Calculated properties

In the lab, CrTe (P63/mmc) shows an ordered moment of 2.45 μB (NiAs type, for Cr). At the GGA-PBEsol level, NiAs-type CrTe (space group P63/mmc) shows a DOS near E_F (about ±0.2 eV) of 0.728 states/eV per atom, a spin polarization near E_F of 38.77 % and a highest spin magnetic moment among all atomic sites of 3.023 μ_B. At the r2SCAN meta-GGA level, Ca₂LuVO₆ (space group #14) shows a highest spin magnetic moment among all atomic sites of 0.000 μ_B.